DFT results

Calculations on the reaction AsH3(g) → AsH2* + H* (dissociative adsorption) at the two atoms of the upper terrace's last dimer (bare Si and bare Si) on otherwise hydrogen-covered silicon (001)-(2×1) surface with SB steps in the rebonded configuration (4.73 nm² surface cell) with r²SCAN+rVV10 yield a new As-Si bond length in the product of 2.39 Å and a new H-Si bond length in the product of 1.50 Å.